reaction of adsorbed MoCl₂ with adsorbed H to form adsorbed MoCl and adsorbed HCl on the Si-terminated (110) facet of Mo₃Si / rev-vdW-DF2 / breaking Mo-Cl bond distance at the TS 3.83 Å / Cl-H bond length in the transition state (forming bond) 1.45 Å / ν_imag of the transition state (magnitude, slab frozen) 104 1/cm / net Bader charge on the adsorbate in the activated complex -0.17 e / ZPE correction to the forward barrier -0.10 eV
surface reaction MoCl₅_ads → MoCl₄_ads + Cl_ads on Mo(110) with 5.3 × 10¹⁴ cm⁻² of preadsorbed H, 1.12 nm² surface supercell / rev-vdW-DF2 (remark: further bonds break past the saddle) / breaking Mo-Cl bond distance at the TS 2.94 Å / ν_imag of the transition state (magnitude, slab frozen) 39 1/cm / net Bader charge on the adsorbate in the activated complex -1.79 e / ZPE correction to the forward barrier 0.00 eV
reaction MoCl4* + SiH3* → MoCl3* + SiH3Cl* on Si-terminated hexagonal MoSi2(10-11) / rev-vdW-DF2 (remark: a much lower path may exist; further bonds break past the saddle) / breaking Mo-Cl bond distance at the TS 2.45 Å / Cl-Si bond length in the transition state (forming bond) 2.41 Å / ν_imag of the transition state (magnitude, slab frozen) 40 1/cm / net Bader charge on the adsorbate in the activated complex -1.05 e / ZPE correction to the forward barrier -0.02 eV
Mo–Cl bond scission of MoCl* to Mo* + Cl* over the Si termination of Mo₅Si₃(110) / rev-vdW-DF2 / breaking Mo-Cl bond distance at the TS 3.58 Å / ν_imag of the transition state (magnitude, slab frozen) 27 1/cm / net Bader charge on the adsorbate in the activated complex -0.63 e / ZPE correction to the forward barrier -0.01 eV
elementary step MoO₂NCl* → MoO₂N* + Cl* on β-Mo₂N(001) (Mo/N termination) / rev-vdW-DF2 / breaking Mo-Cl bond distance at the TS 3.29 Å / ν_imag of the transition state (magnitude, slab frozen) 73 1/cm / net Bader charge on the adsorbate in the activated complex -2.03 e / ZPE correction to the forward barrier -0.01 eV